Calculated properties

At the r²SCAN level, ordered Ta<sub>2</sub>In<sub>0.5</sub>Ga<sub>0.5</sub> [C2/m, no. 12] shows a mean distance from Ta to its 10 nearest neighbours of 2.898 Å.